amorphous Al1O1.29N0.14 on monolayer MoS2 by dielectric-dependent PBE0 (remark: a learned potential made the glass; this method failed its lab check) => calculated dielectric film band gap (Eg) 6.480 eV
tetragonal LaCuOSe(101) on hexagonal GaN(10-10) by r²SCAN+rVV10 with HSE06 band edges => valence band discontinuity ΔEv (positive if higher in the film) 1.64 eV, conduction band discontinuity ΔEc (positive if higher in the film) 1.06 eV